Simulation summary

compound	space group	case	method	remark	result	measured
Y₆As₂SbBi₃	P-1	-	HISS	-	average DOS within approximately ±0.4 eV of the Fermi level 0.088 states/eV per atom	-
SnAgAuInBi	P3m1	-	PET-MAD-S 1.6 (machine-learned potential)	doubtful: the cell and its end members may not have kept one structure	ΔE_mix vs. P3m1 SnAu₂InBi and P3m1 SnAg₂InBi 83.32 meV/atom	-
Ti3VC2N2	P4/mmm	Sn substituting for V, 1 in 4	SG4	-	average DOS within approximately ±0.4 eV of the Fermi level 0.406 states/eV per atom	-
YRh₂Ga₂	Cmme	-	HSE03	-	average DOS within approximately ±0.4 eV of the Fermi level 0.421 states/eV per atom	-
IrRhZn4Si2	-	(11-20) film, about 8 Å thick, with Ru for the outermost Ir	vdW-DF-C09	-	work function φ 4.5 eV	-
ScSbSe₃	P2₁/m	-	HSE06+D3	-	average nearest-neighbor distance around Se (CN = 3) 2.708 angstrom	-
CoPd₃ (11-20) surface	R-3m	d_slab = 5.4 Å	PBEsol+DMFT	-	maximum long-time d-shell magnetic moment in the paramagnetic phase 1.903 μ_B; largest equal-time local magnetic moment of any d shell 2.043 μ_B	-
InBP₂ (11-20) surface	P3m1	d_slab = 3.6 Å	HSE06	-	EA 4.0 eV	-
Ca3Hf2SnN6	C2/m	-	PBEsol	-	compression modulus 170 GPa	-
RuRh2Al3	P4/mmm	neutral H interstitial, 24-atom cell	r2SCAN+SOC	-	average DOS within approximately ±0.4 eV of the Fermi level 0.215 states/eV per atom	-
YPd₅Sn	P4/mmm	neutral Pd-on-Sn antisite, periodic cell with 28 atoms	PBEsol	-	average DOS within approximately ±0.4 eV of the Fermi level 0.508 states/eV per atom	-
Pb₄SSe₃ (100) surface	P2₁/m	d_slab = 8.6 Å	PBEsol	-	computed band gap 1.0 eV	-
ZrPtSi2	Cmcm	(001) surface, 7.8 Å film	HISS	-	computed band gap 0.0 eV	-
BaAu₂Ga₂	P4/nmm	In-for-Ga substitution (4-fold site), sublattice concentration 1/16	r²SCAN	-	lattice parameter a 4.714 angstrom; unit-cell edge length c 10.37 angstrom; ⟨d⟩ from the doped site to its 4 NNs 2.793 angstrom; change in average atomic volume 0.947 %	-
ScV₂Ga₄ (101) surface	I4/mmm	d_slab = 8.0 Å	r²SCAN	-	average DOS within approximately ±0.2 eV of the Fermi level 0.847 states/eV per atom	-
Sr2Cu4GeAs3	C222	Ca substituting for Sr, 1 in 6	r²SCAN	-	lattice parameter a 5.981 angstrom; b lattice parameter 5.980 angstrom; unit-cell edge length c 10.25 angstrom; ⟨d⟩ from the doped site to its 16 NNs 3.255 angstrom; change in average atomic volume -0.907 %	-
indium vanadate-V	-	Y-for-In substitution, sublattice concentration 1/4	PBEsol+DMFT	-	maximum long-time d-shell magnetic moment in the paramagnetic phase 0.055 μ_B; largest equal-time local magnetic moment of any d shell 1.454 μ_B	-
GdLa3O	Cmmm	Sc substituting for Gd, 1 in 6	r²SCAN	-	average DOS within approximately ±0.4 eV of the Fermi level 0.888 states/eV per atom; spin polarisation in the vicinity of the Fermi level -0.47 %; net spin magnetization integrated over the cell 7.341 μ_B; highest spin magnetic moment among all atomic sites 8.047 μ_B	-
manganese aluminum (MnAl)	I4₁/amd	-	MS1	-	average DOS within approximately ±0.2 eV of the Fermi level 0.348 states/eV per atom; Fermi-surface average of vF 4.676 10⁵ m/s; spin polarisation in the vicinity of the Fermi level -18.77 %; highest spin magnetic moment among all atomic sites 3.002 μ_B	MnAl (τ, P4/mmm): ordered moment 1.94 μB (for Mn)
Mg2LaPt	Cmcm	(010) surface, 5.2 Å film	r2SCAN+SOC	doubtful: it includes the strain energy of another functional's geometry	surface formation energy 0.9 J m⁻²	-
LiAg₃Cl₄ (100) surface	I-42m	d_slab = 14.5 Å	HSE06	-	nearest-neighbor distance averaged over all atoms 2.410 angstrom; vertical distance between the film's topmost and bottommost nuclei 14.86 angstrom; smallest interatomic separation 2.260 angstrom	-
Al₃B₅N₅P₃	Cm	neutral Al-site vacancy (site 3 of 3), periodic cell with 32 atoms	DD-PBE0	-	computed largest energy gap near the Fermi level 0.837 eV; computed E_gap (HOMO-LUMO) 0.000 eV	-
TaW₄Mo	P2₁/m	neutral W-site vacancy (next to 3 Mo and 5 W), relative to the pure elements, supercell of 24 atoms	r2SCAN+SOC	doubtful: it includes the strain energy of another functional's geometry	formation energy 4.7 eV	-
KCaAs (100) surface	P4/nmm	d_slab = 12.7 Å	HSE06	-	nearest-neighbor distance averaged over all atoms 3.013 angstrom; vertical distance between the film's topmost and bottommost nuclei 10.27 angstrom; smallest interatomic separation 2.813 angstrom	-